Computed values

With r²SCAN, we obtain for recoil-free γ-ray resonance absorption by iridium-193 in Ir2Mg2Ge3 (space group C2/m, no. 12) a Mössbauer quadrupole splitting of iridium of -0.87 mm/s, an electric field gradient V_zz at Ir of -5.62 ×10²¹ V/m² and an EFG asymmetry (Ir) of 0.02. Calculations on CeOI (space group P4/nmm) with HSE06 yield a calculated E_g of 3.3 eV. Calculations on recoil-free γ-ray resonance absorption by gold-197 in GaAuSr (space group P-6m2, no. 187) with r²SCAN yield a Mössbauer quadrupole splitting of gold of 4.02 mm/s, an electric field gradient V_zz at Au of 37.9 ×10²¹ V/m² and an EFG asymmetry (Au) of 0.00. Calculations on MgFe3Pd12 (space group P4/mmm) with r²SCAN+SOC yield an anisotropy constant K of -0.19 MJ/m³ and a magnetic anisotropy energy (MAE) of -0.094 meV per magnetic atom.